Crystal  Symmetry  System  Method  Remark  Result
In2SnTe3  P3m1  -  r2SCAN+rVV10  -  formation energy from the elements -0.36 eV/atom
LiBiS₂  Pnma  -  HSE06  -  calculated bandgap 2.26 eV
Nb₈InSb  P4/mmm  -  r²SCAN  -  modulus of rigidity (G) 44 GPa; Young's modulus (Y) 121 GPa
wurtzite GeSi  P63mc  -  r2SCAN with the gap of HSE06, with independent particles  -  film k at 365 nm 1.31; film RI at 365 nm 5.12
K₃CuO₃  P2₁/c  temperature: 300  Boltzmann equation in PET-MAD, on a structure that the potential relaxed and DFT didn't  -  average phonon thermal conductivity at 300 K from Boltzmann transport with an ML potential 1.19 W/m·K; κL along the highest-κL direction (BTE, MLIP, 300 K) 1.41 W/m·K; min. principal κL (300 K, BTE, MLIP) 0.93 W/m·K; anisotropy factor κ_lat(max)/κ_lat(min) at T = 300 K from the BTE with MLIP force constants 1.53; average isotopically pure lattice thermal conductivity at 300 K (BTE, machine-learning potential) 1.19 W/m·K; MLIP-BTE average phonon linewidth normalized by frequency at 300 K 5.24 %
BaCu2O2  I41/amd  temperature: 300  Boltzmann equation in r2SCAN+U  -  Tr(κph)/3 at 300 K from the phonon Boltzmann equation at the r2SCAN+U level 2.97 W/m·K; κ_lat along the lowest-conductivity axis (T = 300 K, BTE, r²SCAN+U) 2.49 W/m·K; κL,max/κL,min at 300 K from the r²SCAN+U phonon BTE 1.29; average phonon linewidth-to-frequency ratio at 300 K from the Boltzmann transport equation with r2SCAN+U 4.09 %; wave-like tunneling fraction of the lattice thermal conductivity at 300 K from the Boltzmann transport equation with r2SCAN+U 9.56 %
MnGe₇O₁₆  Cmmm  temperature: 300  r²SCAN  -  proportion of heat-carrying phonon scattering due to four-phonon interactions in an r2SCAN BTE calculation at 300 K 2.7 %; phonon mean free path at 50% cumulative lattice thermal conductivity at 300 K (BTE, r2SCAN) 87.6 nm
irarsite (IrAsS)  P2₁3  -  DD-r2SCANH with spin-orbit coupling  -  lowest direct band-to-band transition energy minus band gap in DD-r2SCANH 0.49 eV
Ca₃Ag₄I₁₀  P1̄  -  r²SCAN  -  calculated bandgap 2.95 eV
β-Al₂TiO₅  Cmcm  -  r²SCAN  the crystal is unstable  energy liberated by reaction with solid H2O 0.49 eV per molecule
LiAl2O4H  P-3m1  -  r²SCAN  -  density 3.35 g cm⁻³; atomization energy per atom 5.52 eV/atom
Nb₂Se (001) surface  P4/nmm  -  r²SCAN  -  surface energy γ 0.08 J/m²
NaLa₂BiSeS  P3̄m1  wavelength: 248  HSE06 with independent particles, at long wavelengths  -  n(0) (HSE06, IPA) 2.98; static-limit birefringence Δn(0) at the HSE06 independent-particle level 0.276
IrSiS  P21/c  (11-1) surface  r²SCAN  -  surface energy γ 1.42 J/m²
SiAsS  P1̄  -  r²SCAN  -  high-frequency dielectric constant ε∞ (r2SCAN) 6.69
GaN  -  carriers: holes  PBEsol, with the gap widened to HSE06's  -  high-frequency dielectric constant with the band gap corrected to the HSE06 value 5.2; static dielectric constant ε0 with a scissor correction to the HSE06 gap 9.8
LiVCl₆  R3̄  -  r2SCAN+rVV10  -  pressure coefficient of the mean refractive index 106.09 10⁻³ per GPa; maximum stress-optic coefficient 135.63 per TPa; maximum acousto-optic figure of merit M2 for longitudinal waves 827.28 10⁻¹⁵ s³/kg; max. Brillouin FOM (n⁷p²/ρv) 8757 10⁻⁹ m² s/kg
BaSn5S6  Pmn21  (010) surface  r2SCAN+rVV10  -  surface energy γ 0.30 J/m²
TiNbS  P4/nmm  -  rev-vdW-DF2  -  mean atomic volume 16.4 Å³/atom
Li₃Sr₃La₅O₁₂  Pm  -  HSE06  without LO-TO splitting  highest optical phonon frequency at Γ 600 cm-1
Gd₃Al₅O₁₂  Ia3̄d  -  HSE06, on the structure from r2SCAN  -  ε_inf 3.39
HgNbHSe₂  P6̄m2  -  r2SCAN+rVV10  -  density 7.77 g cm⁻³; energy above the lowest-energy combination of other phases 20 meV/atom; atomization energy per atom 3.74 eV/atom
Lu₅YN₄  P3̄m1  -  r²SCAN  -  bulk modulus B0 113 GPa
Rb2KAg9Au6  Cmmm  -  r²SCAN  -  magnetization M 0.00 μB/atom